{"formula": "B2PSb", "sg": "P-4m2", "xc": "r²SCAN+D4", "volume [Å³ per atom]": 14.5}
{"formula": "Cd2Mg3S3Se2", "sg": "R3m, #160", "xc": "PET-MAD-S 1.6 (machine-learned potential)", "lowest optical phonon at the zone centre (negative if imaginary) [cm⁻¹]": 27.49}
{"formula": "In2Al2NP3", "sg": "Pmm2, #25", "case": "uniaxial [010] strain of +1.5%", "xc": "HSE06", "remark": "without LO-TO splitting", "highest zone-center phonon [cm⁻¹]": 642}
{"formula": "SrMg2N2", "sg": "P-3m1, #164", "xc": "r2SCAN", "elastic constant C33 [GPa]": 201.7, "elastic constant C44 [GPa]": 86.92, "Poisson's ratio (Hill average)": 0.195, "longitudinal speed of sound in a polycrystal [km/s]": 7.388, "transverse speed of sound in a polycrystal [km/s]": 4.548, "elastic Debye temperature [K]": 615.0}
{"formula": "Al4PAs3", "sg": "R3m", "case": "+2% biaxial strain in the (0001) plane, other dimensions held", "xc": "PET-OMAD-S (machine-learned potential)", "energy relative to the unstrained cell [meV/atom]": 9.316, "mean in-plane stress, positive in tension [GPa]": 3.229}
{"formula": "GaTaO4", "sg": "Cmmm, #65", "xc": "LDA", "formation energy [eV per atom]": -2.84}
{"formula": "TiSi", "sg": "P4/mmm, #123", "xc": "PET-OMAD-S (machine-learned potential)", "remark": "without LO-TO splitting", "highest zone-center phonon [cm⁻¹]": 355}
{"formula": "SrAlAgSn2", "sg": "I-4m2, #119", "xc": "PBEsol+D3(BJ)", "density of states within about 0.2 eV of the Fermi level [states/eV per atom]": 0.503}
{"formula": "LiAl2NbO6", "sg": "R3", "xc": "mTASK", "hole mass (harmonic mean over directions) [m_e]": 2.455}
{"formula": "CuHg2GaTeS3", "sg": "P1, #1", "xc": "BEEF-vdW", "volume [Å³ per atom]": 25.6}
{"formula": "Y2AlGaO4S2", "sg": "I4mm, #107", "xc": "PBEsol", "hole mass (harmonic mean over directions) [m_e]": 0.753, "shear modulus (Hill average) [GPa]": 61.79, "Young's modulus (Hill average) [GPa]": 158.2, "highest zone-centre vibration of the computed cell [cm⁻¹]": 671.9, "energy of mixing from YAlO2S and YGaO2S in the P4mm structure [meV/atom]": 2.128, "Poisson's ratio (Hill average)": 0.280}
{"formula": "Mo2Ge", "sg": "P-3m1, #164", "xc": "r2SCAN", "resistivity times mean free path, ρλ (in the basal plane) [10⁻¹⁶ Ω m²]": 6.869, "resistivity times mean free path, ρλ (along c) [10⁻¹⁶ Ω m²]": 5.467}
{"formula": "Sr4SnTe5", "sg": "I4/mmm, #139", "case": "uniaxial [001] strain of +1.5%", "xc": "PBEsol", "remark": "doubtful", "mean electronic relative permittivity": 10.73, "long-wavelength refractive index (mean over directions)": 3.276}
{"formula": "SnPtTe4", "sg": "Imma, #74", "xc": "r2SCAN", "formation energy [eV per atom]": -0.27}
{"formula": "LuSbI6", "sg": "C2, #5", "case": "biaxial ε_∥ = +2%, (001) plane", "xc": "SevenNet-0+D3(BJ) (machine-learned potential)", "lowest optical phonon at the zone centre (negative if imaginary) [cm⁻¹]": 29.31}
{"formula": "Zr4PdPtSi4", "sg": "C2/m", "xc": "r2SCAN", "formation energy [eV per atom]": -1.04}
{"formula": "Ba2AlNbO6", "sg": "Fm-3m", "case": "+1.2% uniaxial strain along [111]", "xc": "PET-OMat-S+D3(BJ) (machine-learned potential)", "energy relative to the unstrained cell [meV/atom]": 1.680, "uniaxial stress, positive in tension [GPa]": 3.477}
{"formula": "AuInI4", "sg": "I-4", "xc": "PBEsol", "elastic Debye temperature [K]": 92.48}
{"formula": "Hf2HgI2Br2", "sg": "C2/m", "xc": "PBEsol", "electron effective mass [electron masses]": 0.43}
{"formula": "wulfenite (PbMoO4)", "sg": "I41/a", "xc": "DD-RSH-CAM", "calculated band gap [eV]": 4.49}
{"formula": "InAlTe2", "sg": "C2/m, #12", "xc": "HSE06", "calculated smallest direct gap [eV]": 1.825, "hole mass (harmonic mean over directions) [m_e]": 0.747}
{"formula": "kesterite-type Cu2ZnSiTe4", "xc": "PET-OMat-S (machine-learned potential)", "formation energy [eV per atom]": -0.18}
{"formula": "Nb2ZrTiN4", "sg": "P3m1", "xc": "PBEsol", "volume [Å³ per atom]": 10.5}
{"formula": "CaNiCuSi2", "sg": "I-4m2, #119", "xc": "r2SCAN", "resistivity from phonons at 300 K (in the basal plane) [μΩ cm]": 14.27, "resistivity from phonons at 300 K (along c) [μΩ cm]": 10.85, "electron-phonon coupling constant λ": 0.350, "electrons' mean free path at 300 K [nm]": 8.568}